Calculated properties

| Crystal | Space group | Case | Functional | Remark | Result |
|---|---|---|---|---|---|
| amorphous multicomponent oxide with In, Ga and Zn cations in a mole ratio of 4:1:1 | - | O atom (bonded to 3 In and 1 Ga at 1.96 to 2.27 Å), pristine structure from quench run 3 | LAK on r²SCAN geometries | such values missed their lab check; a learned potential made the glass | ¹⁷O C_Q 1.90 MHz |
| bare ruthenium (0001) substrate | - | band of the C-H stretch of CH2 bonded to C and three Ru (the lower in wavenumber of 2 such; one mode per cell) at the reacting site before the step Et* + H* → C2H6 (earlier: C2H6 dissociates at a bond to H), slab model with a cell area of 1.0 nm² | PBEsol | such values missed their lab check in r2SCAN+rVV10 | harmonic vibrational frequency 2094 cm^-1 |
| beta-Ga2O3 | - | Fe incorporated on the Ga sublattice (FeGa), gallium site having 6 oxygen neighbours, mean distance 2.00 Å, excess of spin-up over spin-down worth 4 μB at charge +1 and 5 μB at charge 0 | DD-r²SCAN | the spin is unsure; the carrier changes its orbital on the way; the host also self-traps holes; such barriers missed their lab check, and real ones can be far lower | Marcus hole-capture barrier, q = 0 0.00 eV |
| wurtzite-structure GaN containing 16.7 at.% magnesium and 16.7 at.% zirconium relative to total cations | - | (0001) film, -2% epitaxial strain, one Ga32Mg8Zr8N48 SQS supercell | r²SCAN | not checked against measurements | ε11^S (static, ⊥ c) 10.43; clamped static relative permittivity along the c axis 12.44 |
| Al/Co-terminated CoAl(110) with one Al atom 2.1 Å below the surface replaced by O | - | optimized geometry has O off its nominal site | rev-vdW-DF2 | - | Δz of O from the topmost clean-surface atoms (positive outward) -1.03 angstrom; distance of O from the ideal lattice position 1.55 angstrom; r(O–nearest Al) 1.85 angstrom; r(O–nearest Co) 1.88 angstrom; partial charge on O from Bader analysis -1.25 e; maximum relaxation distance of any host atom 0.49 angstrom |
| a-Al2O3 (7.2 OH/nm²) | - | C atom (bonded to H and 2 C; one of 5 alike) of intact adsorbed aniline, areal coverage of 0.90 per square nanometer | HSE06 ΔSCF on r²SCAN+rVV10 geometries | one small patch, and a learned potential made the glass; the surface is metastable, as it has a lower form | C 1s XPS peak position on a binding-energy scale zeroed at the adsorbate-free surface's vacuum level and calibrated with one measured line 290.27 eV |
| monoclinic HfO2 | P21/c | Mg on Hf's site, net spin 2 μB at charge +2 and 1 μB at charge +1 | HISS | the same atoms are lower as another defect; from an extrapolated curve; such values missed their lab check | E_rel (q = +2, from the q = +1 geometry) 1.30 eV; dimensionless Huang–Rhys coupling constant S for the defect relaxing in charge state +2 from its charge +1 geometry 42 |
| gaseous InH(NMe3) | - | name: hydrido(trimethylamine)indium | binary-encounter-Bethe (BEB) theory on Hartree-Fock orbitals with an ωB97M-V threshold | not checked against measurements | total ionization cross section at an incident electron energy of 8 eV 0.505 Å²; total ionization cross section at an incident electron energy of 10 eV 1.42 Å²; total ionization cross section at an incident electron energy of 12 eV 2.33 Å²; total ionization cross section at an incident electron energy of 15 eV 3.76 Å²; total ionization cross section at an incident electron energy of 20 eV 6.73 Å²; total ionization cross section at an incident electron energy of 30 eV 11.1 Å² |
| Ti_Mo defect 0.6 Å beneath the Si-terminated (110) surface of Mo3Si | - | - | BEEF-vdW on rescaled rev-vdW-DF2 geometries | the same calculation in rev-vdW-DF2 missed its lab check on pure metals | Ti_Mo defect formation energy with chemical potentials from solid Ti and solid Mo -1.03 eV; seg. energy (ref. like site at depth 4.1 Å, negative favors this site) -0.25 eV |
| Si-rich a-SiN:H (13% H) containing one added Mo atom | - | charge q = +4, EF − E_VBM = Eg/2, mean of the per-cell minimum-energy sites | r²SCAN | not checked against measurements; the glass is a bond-switching model; charge or spin leaves the guest in some cells | E_sol vs. bulk Mo 8.37 eV; solution energy (atomic Mo reference) 2.76 eV |
| threefold-coordinated Si with two C and one N neighbours and an unpaired dangling bond, near the nitrided SiO2/4H-SiC(11-20) interface | - | 0.6 Å into the 4H-SiC from interface 1, total charge 0, reaction: Si• + HF → Si-F + H | HSE06 + transition-state theory with a kT/h prefactor | one path at one site in one model; not checked against measurements | log10 of the ZPE-corrected forward rate constant in s⁻¹ at 125 °C 4.6; log10 of the ZPE-corrected forward rate constant in s⁻¹ at 400 °C 8.2 |
| Sn at the Σ3 (110) twist grain boundary in bcc Mo | - | 1.19 solute atoms per nm² | r²SCAN | this method missed its lab check | ΔE_seg of the lowest-energy segregation site vs. the most stable bulk Mo site (negative = favourable) -0.14 eV |
| Si3N4 | - | recoiling N atom, β-Si3N4 structure, off the threefold axes, bonded to 3 Si, 182-atom cell at 0 K, kicked about 3° off the line of one of its bonds, away from that neighbour, 54° from pointing at a bonded neighbour, 93° from the c axis, on a line that passes 0.2 Å from the N atom 4.2 Å ahead, one trajectory after a recoil of 20.6 eV | PBEsol on r²SCAN geometries | not checked against measurements | stored defect energy after relaxation 9.52 eV |
| InGaZnO4 quenched into the amorphous state at 3 K ps⁻¹ | - | H atom (neighbours Zn at 1.79 Å (which has 4 O), In at 1.86 Å (5 O); nearest O at 2.46 and 2.53 Å) at interstitial H (charge -1; as H on metal; nearest metals Zn at 1.8 Å, In at 1.9 Å, Zn at 2.5 Å, In at 3.4 Å and Zn at 3.5 Å) | r²SCAN | such values missed their lab check, which had only other elements; a learned potential made the glass; usually not the lowest form at this charge; includes a lasting rearrangement of the glass; the sign means little, as η is near 1 | C_Q(²H) 0.036 MHz; quadrupole asymmetry parameter η 0.95 |
| one Au atom on substrate-free monolayer 1H-MoSe2 with a Mo-centred vacancy including three of its first-shell Se atoms (cut from the top face) | - | - | HSE06+rVV10 on r²SCAN+rVV10 geometries | not checked against measurements; leaving the opening costs more | activation energy for penetration of the sheet from its lowest-energy site 0.47 eV |
| gas-phase protolysis Ir(Me-amd)(CO)2 + N2H4 → Ir(NH2NH)(CO)2 + HMe-amd | - | HMe-amd: N,N'-dimethylacetamidine, Me-amd: N,N'-dimethylacetamidinate | PBE0-D3(BJ)//ωB97X-D3(BJ) | the same calculation in ωB97M-V missed its lab check on activation energies; the saddle lies below the separated products | ΔH‡(298 K) relative to separated reactants on the singlet surface -26.8 kJ/mol |
| SiI2N(C(CH3)(NCH(CH3)2))(CH(CH3)2) adsorbed on Si-terminated NiSi2(111) | - | - | rev-vdW-DF2 | - | Bader charge on the adsorbate (net) -0.44 e; work function shift on adsorption at 1 adsorbate per 1.54 nm² -0.97 eV; largest harmonic frequency of the adsorbed species 3122 cm^-1 |
| MoF6 adsorbed on single-layer MoS2 without a substrate | - | associative (non-dissociative) adsorption at 0.72 nm⁻² | RPBE-D3//r²SCAN+rVV10 | not checked against measurements; the gap nearly closes, so it's sensitive to the cell and method | adsorption energy E_ads (negative = exothermic) -0.35 eV |
| bare (110) face of RuO2 | - | surface Ru atom (bonded to 6 O; 1.1 Å below the surface's top heavy atom; one of 6 alike) | RPBE ΔSCF on r²SCAN+rVV10 geometries | its calibration, in a metal, may not carry over | binding energy Eb of the ruthenium 3d5/2 level with respect to the Fermi energy after calibration to one experimental line 281.02 eV |
| gas-phase ligand exchange Nb((CH3)3CN)(N(CH3)2)3 + SiH2Cl2 → Nb((CH3)3CN)(N(CH3)2)2Cl + SiH2ClN(CH3)2 | - | - | ωB97X-D3(BJ) | - | molar reaction entropy ΔrS at T = 298 K and p = 1 bar 15.2 J/(mol K); ΣZPE(products) − ΣZPE(reactants) 4.0 kJ/mol |
| aqueous-phase deprotonation step [MoO2Cl2(H2O)2] → [MoO2Cl2(OH)(H2O)]⁻ + H⁺ | - | - | r²SCAN-D4/SMD//B3LYP-D4 with no outer waters and a literature proton hydration energy | the same calculation in ωB97M-V/SMD missed its lab check; the method's mean absolute error on like measurements is 4.0 log units | acid dissociation constant (pKa) at 25 °C -0.8 |
| pyridine adsorbed on Si(111), with one CH3 on each top Si atom | - | coverage 0.87 per nm², intact | ωB97M-V//r²SCAN+rVV10 | not checked against measurements | adsorption energy E_ads (negative = exothermic) -0.38 eV |
| 5-atom Fe cluster on bare Ti-terminated TiN(111) | - | best structure from the search, no reaction with the substrate | PBEsol | the same calculation in r2SCAN+rVV10 missed its lab check; the slab's magnetism may be an artefact; its magnetic state differs between methods | binding energy per atom relative to isolated adatoms (positive = bound) 0.41 eV; E_detach (one atom to an isolated adatom) 0.64 eV; energy per metal atom referenced to the bulk phase of the metal 0.56 eV; Eb/n relative to isolated gas-phase atoms (positive = bound) 5.10 eV; energy required to break up into separate 3- and 2-atom clusters on the surface 0.78 eV |
| gaseous [GaMe2(OtBu)]2 | - | - | PBE0-D3(BJ) | - | dipole moment 0.04 D; HOMO energy level -6.77 eV; calculated H-L gap 6.44 eV; zero-point vibrational correction 1043.7 kJ/mol; standard-state entropy at 298 K 693 J/(mol K); harmonic frequency of the mode with the highest IR intensity 1223 cm^-1 |